Simulation summary

HI adsorbed on Si-terminated ZrSi2(021) (axes c < a < b) was studied in optB88-vdW//rev-vdW-DF2 (remark: the same calculation in rev-vdW-DF2 missed its lab check), where its chemisorption or physisorption energy (negative if bound) equals -0.50 eV.
Within RPA@PBEsol//r2SCAN+rVV10, GaMe3 adsorbed on Si(100)-(2×1), with one H on each dimer atom (coverage 0.85 per nm², intact) (remark: not checked against measurements; at best metastable, as a reacted form is lower in r2SCAN+rVV10) is found to have an E_slab+ads − E_slab − E_ads,free of -0.34 eV.
SiMe3(NHSiMe3) adsorbed on bare monoclinic WO3(001) (adsorbed without dissociation, 0.92/nm²) was studied in rev-vdW-DF2//r2SCAN+rVV10 (remark: not checked against measurements; the gap nearly closes, so it's sensitive to the cell and method; at best metastable, as a reacted form is lower in r2SCAN+rVV10), where its E_slab+ads − E_slab − E_ads,free equals -0.81 eV.
NH3 adsorbate on α-quartz SiO2(0001) with 9.7 F atoms nm⁻² (adsorbed without dissociation, 0.70/nm²) was studied in RPBE-D3//r2SCAN+rVV10 (remark: not checked against measurements), where its E_slab+ads − E_slab − E_ads,free equals -0.48 eV.
Within r2SCAN+rVV10//rev-vdW-DF2, the C6H6 adsorbate on Mo(111) (remark: the same calculation in rev-vdW-DF2 missed its lab check) is found to have a chemisorption or physisorption energy (negative if bound) of -2.27 eV and a ΔE_form (ref. CH4(g) and H2(g)) of 5.00 eV.
N2(ads) on surface-fluorinated α-phase Al2O3(0001) with 15.3 bridging F per 100 Å² (adsorbed without dissociation, 0.73/nm²) was studied in r2SCAN+rVV10 (remark: not checked against measurements), where its E_slab+ads − E_slab − E_ads,free equals -0.10 eV.
W(NtBu)2(NMe2)2 adsorbed on a free sheet of graphene (adsorbed without dissociation, 0.77/nm²) was studied in rev-vdW-DF2//r2SCAN+rVV10 (remark: not checked against measurements), where its E_slab+ads − E_slab − E_ads,free equals -0.78 eV.
Within r2SCAN+rVV10, SiCl4 adsorbed on fluorinated bixbyite Y2O3(111) with 9.3 F per nm² (adsorbed without dissociation, 0.52/nm²) (remark: not checked against measurements; partly dissociated, with a bond stretched by over 18%; one of several forms of this termination) is found to have an E_slab+ads − E_slab − E_ads,free of -1.89 eV.
Within r2SCAN+rVV10, Zr(NMe2)4 adsorbed on amorphous HfO2 with 6.7 OH per nm² (adsorbed without dissociation, 0.84/nm²) (remark: not checked against measurements; one small patch, and a learned potential made the glass; at best metastable, as a reacted form is lower in r2SCAN+rVV10; a bond of the surface opens) is found to have an E_slab+ads − E_slab − E_ads,free of -2.20 eV.
CH4 adsorbed on amorphous Si3N4 with 4.3 NH2 and 4.3 NH per nm² (coverage 0.86 per nm², intact) was studied in RPBE-D3//r2SCAN+rVV10 (remark: not checked against measurements; one small patch, and a learned potential made the glass; the surface is metastable, as it has a lower form), where its E_slab+ads − E_slab − E_ads,free equals -0.21 eV.
Within rev-vdW-DF2, cyclo[C(CH2CH3)CH2CH2CH2CH] adsorbed on Al/Ni-terminated NiAl(110) (remark: this method missed its lab check) is found to have a chemisorption or physisorption energy (negative if bound) of -0.70 eV and a ΔE_form (ref. CH4(g) and H2(g)) of 5.18 eV.
EtCpH adsorbed on Ni-terminated δ-Ni2Si(100) (axes b < a < c) (EtCpH: 1-ethylcyclopentadiene) was studied in optB88-vdW//rev-vdW-DF2 (remark: the same calculation in rev-vdW-DF2 missed its lab check), where its chemisorption or physisorption energy (negative if bound) equals -2.19 eV and its ΔE_form (ref. CH4(g) and H2(g)) equals 4.89 eV.
Within optB88-vdW//rev-vdW-DF2, CH3NCH2* on Si-terminated TiSi2(021) (C49 phase, cell with a < c < b) (remark: the same calculation in rev-vdW-DF2 missed its lab check) is found to have a chemisorption or physisorption energy (negative if bound) of -1.67 eV and a ΔE_f (vs. CH4(g), NH3(g), H2(g)) of 1.38 eV.
Within r2SCAN+rVV10, Zr(NEtMe)4 adsorbed on bare Cu(111) (coverage 0.67 per nm², intact) (remark: this method missed its lab check) is found to have an E_slab+ads − E_slab − E_ads,free of -2.05 eV.
Si2H6 on unpassivated amorphous InGaZnO4 (adsorbed without dissociation, 0.86/nm²) was studied in RPBE-D3//r2SCAN+rVV10 (remark: not checked against measurements; one small patch, and a learned potential made the glass; at best metastable, as a reacted form is lower in r2SCAN+rVV10), where its E_slab+ads − E_slab − E_ads,free equals -0.82 eV.
octafluorocyclobutane adsorbed on bare monoclinic ZrO2(-111) (coverage 0.75 per nm², intact) was studied in r2SCAN+rVV10 (remark: not checked against measurements), where its E_slab+ads − E_slab − E_ads,free equals -0.66 eV.